When the etch step (*O)3Si(CH3) + HF(g) → (*O)2SiF(CH3) + *OH (HF breaking the Si-O back bond) on amorphous SiO$_2$ surface bearing 4.1 Si-CH$_3$ groups per square nanometer (initial d(Si-O) = 1.62, 1.64, 1.67 Å and d(Si-C) = 1.85 Å at the reacting Si, 1.62 Å bond broken, cell area 1.45 nm²) is calculated with r2SCAN+rVV10 (remark: one patch of a glass that a learned potential made; one site of one small amorphous model; charges from the smooth valence density), the Bader charge on the reacting O in the TS is -1.56 e, the Bader charge on the reacting Si in the TS is 3.10 e, the Bader charge on the reacting F in the TS is -0.81 e and the Bader charge on the reacting H in the TS is 0.69 e.

We ran r2SCAN+rVV10 on the etch step *AlCl + *O + HF(g) + HF(g) → *AlCl-F + *O-H + HF(g) (HF splitting its H-F bond over AlCl and O, with a second HF as the proton's relay) on alpha-Al$_2$O$_3$ (0001) after chlorination, with 5.1 singly coordinated Cl and 5.1 bridging OH per nm² (1.37 nm² surface cell) (remark: the saddle covers only a later part of the step; charges from the smooth valence density) and found that its Bader charge on the reacting O in the TS is -1.55 e and its Bader charge on the reacting Al in the TS is 2.48 e.